DFT results

At the DFT-r2SCAN level, MnCo2Ge (I4/mmm) shows a cell parameter a of 4.020 Å, a length of lattice vector c of 5.685 Å, a ρ of 8.872 g/cm³, a mean nearest-neighbour distance of 2.462 Å and an average bond length from Mn to its 8 closest atoms of 2.462 Å.

According to SevenNet-0 (machine-learned potential), a neutral Rh vacancy (site 1 of 2) in IrRh4Al5 (P4/mmm) (40-atom cell, from the pure elements) has a formation energy E$_f$ of 1.98 eV.

According to DFT-PBEsol, the (100) surface plane of Ta$_4$Rh$_5$ (I4/mmm) (8.4 Å slab) has a work function Φ of 4.30 eV.

At the r2SCAN+D3(BJ) level, V$_\text{Se}^{0}$ (site 1 of 4) in SnPt$_2$S$_2$Se$_4$ (Cm) (36-atom host supercell) shows an average outward displacement of the defect's nearest neighbors of 0.126 Å and a largest atomic shift in the host crystal of 0.328 Å.

At the HSE06+D3(BJ) level, an isolated sheet of InGa$_5$Te$_4$S$_2$ (Cm) (1 layer thick) shows a computed minimum direct energy gap of 2.349 eV and a hole effective mass (harmonic mean over directions) of 0.321 m₀.

According to MS-PBEl, the (100) surface plane of Cs$_2$TcBr$_4$I$_2$ (I4/mmm) (7.8 Å slab) (remark: doubtful: it includes the strain energy of another functional's geometry) has a surface energy σ of 0.04 J m⁻².

According to DFT-HSE06, Ag$_\text{Cu}$ in Pt$_2$CuS$_4$ (P2/m) (25% Ag doping) has a cell parameter a of 6.241 Å, a unit cell dimension b of 6.992 Å, a length of lattice vector c of 6.586 Å, a doped-site bond distance d$_{avg}$, averaged over the 4 nearest neighbours of 2.505 Å and a ΔV/V (per-atom volumes) of 2.227 %.

According to r2SCAN+rVV10, CoNi4 (I4/m) has a net spin moment of 0.96 Bohr magnetons per atom.

At the r2SCAN+D3(BJ) level, CaAgTeI (C2/m) shows a cell parameter a of 7.843 Å, a unit cell dimension b of 4.529 Å, a length of lattice vector c of 14.74 Å, a ρ of 5.188 g/cm³, a mean nearest-neighbour distance of 2.987 Å and an average bond length from I to its 3 closest atoms of 3.140 Å.

According to DFT-PBEsol, V$_\text{Fe}^{0}$ (site 1 of 4) in Fe$_4$Co$_3$PtNi$_2$ (Amm2) (50-atom supercell, referenced to the pure elements) has a formation energy E$_f$ of 2.07 eV.

At the DFT-PBEsol level, TiNi$_3$Ge$_2$ (P6$_3$/mmc) shows an electronic density of states near the Fermi level (within about 0.4 eV) of 0.706 states/eV per atom.

According to HSE12s, the (001) surface of KLiCu2Br4 (I222) (4.2 Å film) has a computed minimum direct energy gap of 4.398 eV.

At the DFT-PBEsol level, V$_\text{Te}^{0}$ (site 3 of 3) in Cd$_2$Hg$_2$STe$_3$ (P1) (32-atom supercell, referenced to the pure elements) shows a formation energy E$_f$ of 1.56 eV.

At the vdW-DF3-opt1 level, B substituting for N (next to 4 Ti and 2 Zr) in ZrTi2MoN2 (P2/m) (1 in 8) shows an electronic density of states near the Fermi level (within about 0.4 eV) of 0.642 states/eV per atom.

According to DFT-PBEsol, the (010) surface of Sr2Ag (C2/m) (8.6 Å film) has a work function Φ of 2.71 eV.

At the HSEsol+SOC level, the (110) surface plane of OsRuP$_4$ (P2/m) (5.0 Å slab) shows a computed E$_g$ of 0.57 eV.

At the r2SCAN+rVV10 level, the (10-10) surface plane of SrAu$_6$Si (R-3m) (9.7 Å slab) shows a work function Φ of 4.29 eV.

According to DFT-r2SCAN, La$_5$SnTe$_4$ (I4/m) has a volume per atom of 34.7 Å³ per atom.

At the r2SCAN+rVV10 level, W$_2$Mn$_4$GeSi (P4/mmm) shows an electronic density of states near the Fermi level (within about 0.4 eV) of 0.392 states/eV per atom.

At the DFT-PBEsol level, Y8C2Bi3Sb (Amm2) shows a formation energy per atom of -0.77 eV atom⁻¹.

At the DFT-HSE06 level, Pd$_8$Te$_7$Cl (Pmm2) (middle one of the dopant pairs) (remark: doubtful: it includes the strain energy of another functional's geometry) shows an E$_{int}$ of the pair (< 0 for attraction) of 0.257 eV.

At the MS1 level, the (010) surface plane of B$_3$PAsSb (Cm) (8.5 Å slab) (remark: doubtful: it includes the strain energy of another functional's geometry) shows a surface energy σ of 1.41 J m⁻².

At the DFT-r2SCAN level, Pd$_\text{Mg}$ in antifluorite dimagnesium carbide (substitution level 1/32) shows a cell spin magnetic moment of 2 μ_B and a largest on-site spin moment of 0.411 μ_B.

According to DFT-HSE06, AuSb$_2$S$_2$ (P2$_1$/m) has an electronic density of states near the Fermi level (within about 0.2 eV) of 0.146 states/eV per atom.

According to MACE-MPA-0 (machine-learned potential), Zn$_\text{Ag}$ (5-fold site) in La$_2$Ag$_3$InAl$_4$ (P-4m2) (substitution level 1/12) has a substitutional energy of -0.16 eV.

According to DFT-r2SCAN, the (001) surface plane of BaAu$_2$SiSe$_4$ (I222) (8.2 Å slab) has a surface energy σ of 0.28 J m⁻².

According to MS-B86bl, V$_\text{Ba}^{0}$ in BaSrFe$_2$O$_6$ (P4/mmm) (40-atom host supercell) (remark: doubtful) has a cell spin magnetic moment of 30.48 μ_B.

At the r2SCAN+SOC level, Zr$_7$TaC$_4$N$_4$ (Pm) shows a formation energy per atom of -1.32 eV atom⁻¹.

At the DD-r2SCANH+SOC level, CsAuCdSe2 (C2/m) shows a computed width of the largest electronic gap close to E$_F$ of 3.295 eV and a computed energy gap between occupied and unoccupied states of 3.295 eV.

At the DFT-r2SCAN level, Hf$_\text{Y}$ in Y$_2$IrNi (Fm-3m) (substitution level 1/16) shows an electronic density of states near the Fermi level (within about 0.4 eV) of 0.544 states/eV per atom.

According to DFT (LDA), V$_\text{Nb}^{0}$ (next to 8 Ge and 2 Si) in Ti$_2$Nb$_2$Ge$_7$Si (C2) (24-atom host supercell) has an electronic density of states near the Fermi level (within about 0.4 eV) of 0.390 states/eV per atom.

At the MACE-MPA-0 (machine-learned potential) level, NaLi$_2$Ba$_3$SbBi$_2$ (Amm2) shows a bulk modulus of 23 GPa.